Calculated properties

1. gas-phase dissociative electron attachment e⁻ + MoCl(OMe) → Mo(OMe) + Cl⁻: CCSD(T)//ωB97X-D3(BJ) (remark: not checked against measurements) minimum energy thermochemically required for the reaction at 0 K 0.80 eV
2. gas-phase electron-impact dissociative ionization TeOF₄ + e⁻ → F⁺ + TeOF₃ + 2e⁻: r2SCAN-D4//ωB97X-D3(BJ) (remark: not checked against measurements) minimum energy thermochemically required for the reaction at 0 K 20.66 eV
3. the gas-phase dissociative electron attachment e⁻ + SiMe2I → SiMe2 + I⁻: r2SCAN-D4//ωB97X-D3(BJ) (remark: not checked against measurements) minimum energy thermochemically required for the reaction at 0 K -0.33 eV
4. the gas-phase dissociative electron attachment e⁻ + ScI → Sc + I⁻: ωB97M-V//ωB97X-D3(BJ) (remark: not checked against measurements; a ground state's spin is unsure) minimum energy thermochemically required for the reaction at 0 K -0.04 eV
5. the gas-phase dissociative ionization e⁻ + Si(OMe)3(StBu) → Si(OMe)2(StBu) + OCH3⁺ (rearranged) + 2 e⁻: r2SCAN-D4//ωB97X-D3(BJ) (remark: not checked against measurements) minimum energy thermochemically required for the reaction at 0 K 12.25 eV
6. gas-phase ion-pair dissociation e⁻ + TeCl(SH) → Te(SH)⁺ + Cl⁻ + e⁻: CCSD(T)//ωB97X-D3(BJ) (remark: not checked against measurements; a ground state's spin is unsure) minimum energy thermochemically required for the reaction at 0 K 7.54 eV
7. the gas-phase dissociative electron attachment e⁻ + LuMe2 → LuMe + CH3⁻: CCSD(T)//ωB97X-D3(BJ) (remark: not checked against measurements) minimum energy thermochemically required for the reaction at 0 K 1.91 eV
8. the gas-phase dissociative electron attachment e⁻ + InMeI → InMe + I⁻: r2SCAN-D4//ωB97X-D3(BJ) (remark: not checked against measurements) minimum energy thermochemically required for the reaction at 0 K -1.12 eV
9. gas-phase ion-pair dissociation e⁻ + CF₃CF₂CHF₂ → CF₃CF₂CHF⁺ + F⁻ + e⁻, parent molecule: 1,1,1,2,2,3,3-heptafluoropropane: r2SCAN-D4//ωB97X-D3(BJ) (remark: not checked against measurements) minimum energy thermochemically required for the reaction at 0 K 11.17 eV
10. the gas-phase dissociative ionization e⁻ + TiCl(NMe2) → Ti(NMe2)⁺ + Cl + 2 e⁻: r2SCAN-D4//ωB97X-D3(BJ) (remark: not checked against measurements) minimum energy thermochemically required for the reaction at 0 K 11.04 eV
11. VO⁻ formation by electron attachment to gas-phase V(O)H with loss of a neutral hydrogen atom: CCSD(T)//ωB97X-D3(BJ) (remark: not checked against measurements; some of this molecule's thresholds have a large triples correction; spin-contaminated) minimum energy thermochemically required for the reaction at 0 K 1.31 eV
12. the gas-phase dissociative ionization e⁻ + TiCp2Cl → TiCp2 + Cl⁺ + 2 e⁻: B2GP-PLYP-D3(BJ)//ωB97X-D3(BJ) (remark: not checked against measurements) minimum energy thermochemically required for the reaction at 0 K 17.30 eV
13. gas-phase dissociative electron attachment e⁻ + SiMe2(OEt)2 → SiMe2(OEt)⁻ + OEt: r2SCAN-D4//ωB97X-D3(BJ) (remark: not checked against measurements; a structure keeps a stray imaginary mode) minimum energy thermochemically required for the reaction at 0 K 4.02 eV
14. gas-phase ion-pair formation e⁻ + Ni(MeCp) → Ni⁺ + MeCp⁻ + e⁻: B2GP-PLYP-D3(BJ)//ωB97X-D3(BJ) (remark: not checked against measurements) minimum energy thermochemically required for the reaction at 0 K 8.75 eV
15. gas-phase ion-pair formation e⁻ + AlCl2(OSiMe3) → AlCl2⁻ + OSiMe3⁺ (rearranged) + e⁻: B2GP-PLYP-D3(BJ)//ωB97X-D3(BJ) (remark: not checked against measurements) minimum energy thermochemically required for the reaction at 0 K 9.44 eV
16. the gas-phase dissociative electron attachment e⁻ + CuCl(PH3) → CuCl⁻ + PH3: PBE0-D3(BJ)//ωB97X-D3(BJ) (remark: not checked against measurements) minimum energy thermochemically required for the reaction at 0 K 0.38 eV